Computed values

[r²SCAN] amorphous indium gallium zinc oxide with an atomic ratio of In:Ga:Zn = 4:1:1, In atom (bonded to 6 O; 3.90 Å from the defect) at an O vacancy holding one H (charge +1; as H on metal; the missing O was bonded to 4 In; nearest metals In at 2.1 Å, In at 2.3 Å, In at 2.5 Å, In at 2.6 Å and Ga at 3.3 Å) (remark: such values missed their lab check, which had only other elements; a learned potential made the glass): ¹¹⁵In quadrupole coupling C_Q (eQV_zz/h) = -165 MHz, EFG tensor asymmetry = 0.86
[optB86b-vdW on r²SCAN geometries] NbSi2 (#180), vacancy-mediated migration of Al, substituting for Si, as a complex with a vacant Si site (remark: not checked against measurements): Eb(solute–vacancy), with Eb > 0 for attraction = -0.01 eV
[r²SCAN] Sn diffusion along the coincidence interface of Cu(111) with C-terminated 3C-SiC(-1-1-1), matched at 13:9 surface cells, rotated by 13.9°, SiC strained by -1.4% and -1.4% (remark: this method missed its lab check; an idealized interface): Em of the substitutional Sn–Cu vacancy pair along [-101] = 1.30 eV, Em of the substitutional Sn–Cu vacancy pair along [1-21] = 1.30 eV
[optB88-vdW//rev-vdW-DF2] the reaction ZrCpCl3* → ZrCl3* + (Cp)* on Al-terminated D023-ZrAl3(110) (remark: the same calculation in rev-vdW-DF2 missed its lab check; DFT didn't follow the whole path): transition-state energy relative to the adsorbed reactant = 1.25 eV, transition-state energy relative to the gas-phase reactant = -0.41 eV
[r²SCAN] MgAl2O4 (Fd-3m), spinel structure, in tension along [110], other stresses relaxed (remark: past the first instability in r2SCAN): transverse strain ε⊥ orthogonal to [001] and the load under an applied tensile strain of 17.5% = 1.1 %, transverse strain ε⊥ orthogonal to [001] and the load under an applied tensile strain of 20% = 0.9 %, transverse strain ε⊥ orthogonal to [001] and the load under an applied tensile strain of 22.5% = 0.8 %, transverse strain ε⊥ orthogonal to [001] and the load under an applied tensile strain of 25% = 0.6 %, transverse strain ε⊥ orthogonal to [001] and the load under an applied tensile strain of 27.5% = 0.5 %, transverse strain ε⊥ orthogonal to [001] and the load under an applied tensile strain of 30% = 0.4 %
[PBEsol (partly with r²SCAN force constants) + T-matrix and Boltzmann transport] 3C-SiC (F-43m), interstitial Ni, charge +1, 1 unpaired electron, no free-carrier scattering (remark: the same calculation in r2SCAN missed its lab check on dopants that give free carriers; the defect's scattering is probably a little low; leaves out scattering by the defect's spin or reorientation; may not be converged in the phonon mesh; rough, as it's largely extrapolated to long waves; sensitive to a small gap between the defect's levels): lattice thermal conductivity (LTC) with 1 × 10^21 defects/cm^3 at T = 300 K = 68.6 W m⁻¹ K⁻¹
[r²SCAN + harmonic transition-state theory] SiO2 on Si0.5Ge0.5(001) coherently strained to Si, Si dangling bond (backed by two Si and one Ge, a model of the Pb1 centre) near the interface, 1.0 Å into the Si0.5Ge0.5 from interface 1, total charge 0, reaction: Si• + H2O → Si-OH + H (remark: one path at one site in one model; the released atom ends up bonded, not free; an end point may not be fully relaxed; only H's modes are counted; no tunnelling; not checked against measurements): kH/kD for the forward reaction at 125 °C = 7.4, kH/kD for the forward reaction at 400 °C = 3.2
[r²SCAN] GaN, Ni interstitial defect (Ni_i), charge 0, atom: Ga with 3 N at 1.87 to 2.27 Å and 1 Ni at 2.08 Å, 2.1 Å from the defect: ground-state Bader charge of Ga = 1.35 e, Δq_Bader(Ga) relative to the pristine bulk = -0.26 e
[HSE06] O vacancy with added F near the interface of nitrided SiO2 on the polar faces of 4H-SiC, 0.9 Å inside the nitrided a-SiO2 layer from interface 1, the (0001) Si face of 4H-SiC (remark: one site in one model; shallow levels aren't counted): thermodynamically stable charge state with EF at the 4H-SiC valence band maximum = 1 e, q at EF = E_CBM (4H-SiC) = -1 e
[DD-r²SCAN] ZrHfO4 (#7), O-site vacancy complexed with a substitutional Y impurity at the Zr site (V_O–Y_Zr), O site, CN = 1 Hf + 2 Zr, ⟨d⟩ = 2.11 Å, M = 0 μB (q = +1) and 1 μB (q = 0) (remark: such barriers missed their lab check, and real ones can be far lower): electron capture barrier Eb (classical, CCD, initial charge state q = +1) = 0.19 eV, activation barrier for capture of an electron at charge +1, Marcus model = 0.17 eV
[ωB97M-V/C-PCM//B3LYP-D4] the aqueous oxidation of the Si-Si bond of Si(SiH3)(OH)2-SiH3 (a cluster model of silicon) by H2O2, no further explicit waters, etchant at 1 mol/L, one-step oxidation (remark: this method missed its lab check): free energy of the pre-reaction complex with respect to the isolated reactants at 25 °C = 21.4 kJ mol⁻¹, free energy of the product complex with respect to the isolated reactants at 25 °C = -540.7 kJ mol⁻¹
[transition-state theory on RPBE with PBEsol's prefactor] single platinum adatom at the B-type step edge, with its triangular microfacet, on palladium (111) (remark: the same calculation in r2SCAN+rVV10 missed its lab check on barriers; the adatom is metastable, as it's lower once it enters or rearranges the surface; the slab's magnetism may be an artefact): Γ_hop per path for step descent at 25 °C = 100 s⁻¹, Γ_hop per path for step descent at 100 °C = 12000 s⁻¹, Γ_hop per path for step descent at 250 °C = 2.6e+06 s⁻¹, Γ_hop per path for step descent at 400 °C = 5.3e+07 s⁻¹
[binary-encounter-Bethe (BEB) theory on G0W0 levels//ωB97X-D3(BJ)] gaseous CF3, name: trifluoromethyl radical (remark: not checked against measurements): electron-impact ionization rate constant (Maxwellian EEDF, Te = 2 eV) = 1.9e-17 m³/s, electron-impact ionization rate constant (Maxwellian EEDF, Te = 3 eV) = 2.3e-16 m³/s, electron-impact ionization rate constant (Maxwellian EEDF, Te = 5 eV) = 2.4e-15 m³/s, electron-impact ionization rate constant (Maxwellian EEDF, Te = 10 eV) = 1.9e-14 m³/s
[HSE06 on r²SCAN geometries] an extra Co atom in hydrogenated amorphous carbon (a-C:H) with 36% H, charge 0, mean over cells' lowest sites (remark: not checked against measurements; the glass is a bond-switching model; charge or spin leaves the guest in some cells; the glass settled further in some cells): incorporation energy relative to an isolated Co atom = -1.94 eV
[HSE06] Ga vacancy near the interface of SiO2 on polar Al0.25Ga0.75N, 3.9 Å into Al0.25Ga0.75N from interface 2, N-polarity (000-1) face of Al0.25Ga0.75N touching SiO2, 4 bonds to N (remark: one site in one model): total spin magnetization in charge state -2 = 1 μ_B, shortest distance between N atoms on opposite sides of the vacancy, charge state -2 = 3.52 Å, Hirshfeld spin moment of the N atom carrying the most spin, charge state -2 = 0.76 μ_B
[RPBE//rev-vdW-DF2] the reaction Rh(CH2CHCH2)2* + O* → Rh(CH2CHCH2)(CH2CHCH)* + OH* on Rh(100) (remark: this method puts whole depositions too far uphill): surface reaction energy ΔE, each adsorbate in its own cell = -0.26 eV
[HSEsol] rhombohedral perovskite AlLaO3, La-site vacancy complexed with a substitutional Hf impurity at the Al site (V_La–Hf_Al), lowest-energy configuration for each charge state (remark: not checked against measurements): (2−/−) double acceptor level above the valence band = 0.63 eV
[HSE06 on r²SCAN geometries] amorphous Ga-Zn-O with Ga:Zn = 1:1, O atom (neighbours Ga at 1.85 Å (which has 4 O), Ga at 1.86 Å (3 O), Zn at 1.91 Å (4 O); 2.82 Å from the defect) at an O vacancy holding one H (charge 0; as H on metal; the missing O was bonded to 1 Ga and 2 Zn; nearest metals Ga at 1.7 Å, Zn at 2.0 Å, Zn at 2.1 Å, Ga at 2.9 Å and Zn at 3.3 Å) (remark: not checked against measurements; a learned potential made the glass; it may ionize in a larger cell; this form is never the stable one in HSE06): ¹⁷O a_iso = -96.0 MHz, smallest-magnitude principal value of the ¹⁷O hyperfine tensor = -90.0 MHz, principal ¹⁷O HFCC (middle in magnitude) = -91.0 MHz, largest-magnitude ¹⁷O A-tensor principal component = -108 MHz
[r²SCAN+rVV10] hydroxylated α-Al2O3(0001) slab carrying 15.3 bridging OH groups per square nanometre, reaction O-H* + SiMe2(OMe)2 → O-SiMe2(OMe)* + MeOH (first ligand exchange), A_cell = 1.37 nm² (remark: charges from the smooth valence density): net charge on the reacting Si atom from Bader analysis of the transition state = 3.02 e
[PBEsol on rescaled r²SCAN geometries] Ta (#229), P interstitial defect (P_i), most stable position, P coordination: 6 Ta, P source: P2(g) (remark: not checked against measurements): solution energy E_sol excluding zero-point energy = -0.63 eV, solution energy E_sol with r²SCAN ZPE = -0.57 eV
[LAK on r²SCAN geometries] amorphous In-Zn-O with In:Zn = 1:2, O atom (bonded to 2 In and 2 Zn; 3.02 Å from the defect) at an O vacancy holding one H (charge +1; as H on metal; the missing O was bonded to 2 In and 2 Zn; nearest metals Zn at 2.0 Å, In at 2.1 Å, Zn at 2.1 Å, In at 2.5 Å and Zn at 2.9 Å) (remark: such values missed their lab check; a learned potential made the glass; the sign means little, as η is near 1): NQCC C_Q for ¹⁷O = -2.63 MHz
[r²SCAN on HSE06 geometries] A-La2O3, substitutional Zr impurity at the La site complexed with a substitutional F impurity at the O site (Zr_La–F_O), charge +1, spin 1/2, on the O site with 6 La at a mean 2.73 Å, about C1 symmetry, nucleus: La with 7 O at 2.31 to 2.80 Å, 3.73 Å from the atom with the most spin (remark: hardly checked against measurements for such a metal; the isotropic part lacks core polarization): ¹³⁹La Fermi contact hyperfine coupling = 45.9 MHz, anisotropic ¹³⁹La hyperfine coupling constant b (A∥ = a + 2b) = -0.87 MHz
[rev-vdW-DF2] interstitial fluorine just below the Co/Si-terminated (110) surface of CoSi2, weakest-bound F at 4.9 atoms/nm² (4/cell), most stable site at 2.15–4.3 Å depth, others still adsorbed (remark: metastable, as a structure with another adatom moved lies lower): vertical offset of F above the highest atoms of the clean substrate = -2.73 Å, F–Si nearest-neighbour distance = 1.81 Å, F–Co nearest-neighbour distance = 2.06 Å, r(F···F) to the closest other F in the layer = 5.13 Å, F Bader charge = -0.94 e
[RPBE on rescaled r²SCAN geometries] Co (#225), pair of carbon and oxygen interstitials, 108 atoms in the defect-free supercell (remark: not checked against measurements): Eb of the most stable configuration found (Eb > 0 for attraction) = -0.027 eV